First-principles data

formula & symmetry & case & functional & remark & result \\
\hline
hafnium oxide & Pca2₁ & Si substitutional on Hf neighboring H at an interstitial site (Si_Hf–Hᵢ), most stable configuration of each charge state & DFT-r2SCAN & not checked against measurements & (+/−) transition level above the valence band 2.82 eV; pressure coefficient of ε(+1/-1) − E_V 27 meV/GPa; pressure coefficient of E_C − ε(+1/-1) -16 meV/GPa \\
vacancy of Mo beside O on S's site in free-standing monolayer 2H-MoS2 & - & - & r²SCAN+rVV10 with spin–orbit coupling & such values missed their lab check & (−/2−) double acceptor level above the valence band 1.87 eV; (−/2−) double acceptor level below the conduction band -0.14 eV; vacuum-referenced (-1/-2) charge transition level -4.26 eV \\
4H-silicon carbide & - & Cl substitutional on C (ClC), at a hexagonal (h) C lattice site, total spin moment 1 μB in the 0 charge state and 0 μB in the -1 charge state & HISS & this method missed its lab check & (0/−) acceptor level above the valence band 3.21 eV; (0/−) acceptor level below the conduction band 0.47 eV \\
C & Fd-3m & Fe on C's site, net spin 0 μB at charge 0 and 1 μB at charge -1 & DFT-HSE06 & - & (0/−) acceptor level above the valence band 3.96 eV; (0/−) acceptor level below the conduction band 1.33 eV \\